DFT results

Task: estimate the PBEsol result for Ba₂CaAs₂ (Cmc2₁, #36) (ε_biax = +1.2% in the (001) plane).
Answer: maximum first-shell bond length around calcium 3.008 angstrom and relative change in the (001) interplanar spacing -1.342 %

Task: estimate the PBEsol result for Ca₂SrTi₃O₉ (Amm2, #38) (-1.5% strain applied along the [100] axis).
Answer: maximum first-shell bond length around calcium 2.829 angstrom and mean lateral strain ε_lat 0.587 %

Task: estimate the LDA result for Sr₂CaTi₃O₉ (Cmmm, #65) (-1% strain applied along the [010] axis).
Answer: maximum first-shell bond length around calcium 2.729 angstrom and mean lateral strain ε_lat 0.264 %

Q: What does r²SCAN give for Ca₂OF₂ (Cmmm, #65) (P = 4.5 GPa)?
A: The maximum first-shell bond length around calcium is 2.418 angstrom and the change in cell volume is -6.185 %.

Task: estimate the PBEsol result for CaMgHfGe₂ (Cmmm, #65) (ε_biax = +2% in the (001) plane).
Answer: maximum first-shell bond length around calcium 3.277 angstrom and relative change in the (001) interplanar spacing -1.826 %

Q: What does PBE give for CaMgF₄ (Cmmm, #65) (+2.4% strain applied along the [100] axis)?
A: The maximum first-shell bond length around calcium is 2.285 angstrom and the mean lateral strain ε_lat is -0.557 %.

Q: What does PBE give for CrB-type CaSi?
A: The maximum first-shell bond length around calcium is 3.902 angstrom.

Q: What does PBE give for CaIrO3 (Cmcm)?
A: The maximum first-shell bond length around calcium is 2.535 angstrom.

Task: estimate the PBE result for ordered LiCaSb₀.₅As₀.₅ (Pmm2, #25).
Answer: maximum first-shell bond length around calcium 3.473 angstrom

Q: What does PBEsol give for ordered Ba₀.₅Ca₀.₅AuSi (Pmm2, #25) (-3% strain applied along the [001] axis)?
A: The maximum first-shell bond length around calcium is 3.398 angstrom and the mean lateral strain ε_lat is 1.217 %.

Task: estimate the PBEsol result for Ca3NAs (Pnma) (+1% biaxial strain in the (010) plane).
Answer: maximum first-shell bond length around calcium 2.398 angstrom and relative change in the (010) interplanar spacing -0.467 %

Task: estimate the PBEsol result for CaZn₂ (Imma, #74) (P = 2 GPa).
Answer: maximum first-shell bond length around calcium 3.662 angstrom and change in cell volume -3.500 %